Computed values

HCOOH(ads) → HCO(ads) + OH(ads) on Ir(211) | RPBE//rev-vdW-DF2 | activation barrier from the adsorbed reactant 0.70 eV | energy of the transition state relative to the gas-phase reactant 0.23 eV
AlH₂Cl_ads → AlHCl_ads + H_ads on aluminum-terminated Al₃Ta(110) | r²SCAN+rVV10//rev-vdW-DF2 (remark: the same calculation in rev-vdW-DF2 missed its lab check; the top lies below the separated reactants or products) | activation barrier from the adsorbed reactant 0.65 eV | energy of the transition state relative to the gas-phase reactant -1.74 eV
the reaction SiClI* → SiI* + Cl* on Si-terminated C49-TiSi2(021) (axes a < c < b) | RPBE//rev-vdW-DF2 (remark: the saddle has no imaginary mode on a rigid slab; the surface itself rearranges) | activation barrier from the adsorbed reactant 0.43 eV
decomposition of surface-bound CH₂OH to surface-bound HCHO and hydrogen adatom on Rh(211) | r²SCAN+rVV10//rev-vdW-DF2 (remark: the same calculation in rev-vdW-DF2 missed its lab check; the slab's lower magnetic state isn't used) | activation barrier from the adsorbed reactant 0.61 eV
the reaction SiH2CH3* → SiHCH3* + H* on Cu(111) | r²SCAN+rVV10//rev-vdW-DF2 (remark: the same calculation in rev-vdW-DF2 missed its lab check) | activation barrier from the adsorbed reactant 0.28 eV
SiH₃SiHSiH₃* → SiH₃SiH* + SiH₃* on Si-terminated tetragonal MoSi₂(112) | rev-vdW-DF2 (remark: this method missed its lab check; the saddle is mainly another motion than the bond's breaking) | activation barrier from the adsorbed reactant 0.55 eV
the reaction CHCHCH* → C2H2* + CH* on Al/Ni-terminated NiAl(110) | RPBE//rev-vdW-DF2 | activation barrier from the adsorbed reactant 0.91 eV
reaction Mo(CH2CHCH2)Cp(CO)2* → Mo(CH2CHCH2)Cp(CO)* + CO* on Mo(110) precovered with 4.6 H per nm², surface cell area 1.75 nm² | rev-vdW-DF2 (remark: this method missed its lab check on clean surfaces' barriers; a bond is so stretched that an adsorbate may be little more than its pieces; an adsorbed state may be short-lived) | activation barrier from the adsorbed reactant 0.35 eV